First-principles data

Task: estimate the r²SCAN+rVV10 result for K2Ti(OH)6 (R-3).
Answer: size of the Ti NMR quadrupolar coupling CQ 2.52 MHz, highest Ti NQR frequency 0.540 MHz, main component Vzz of the EFG tensor at O 12.4 ×10²¹ V/m², quadrupole asymmetry parameter for oxygen 0.23, size of the O NMR quadrupolar coupling CQ 7.67 MHz and highest O NQR frequency 2.28 MHz

Q: What does r²SCAN give for Cs2U3O14Te2 (P-1, #2)?
A: The energy above the convex hull is 0.0 meV/atom, the atomization energy per atom is 5.52 eV/atom, the calculated density is 5.84 g/cm3 and the formation enthalpy with spin-orbit coupling is -2.579 eV/atom.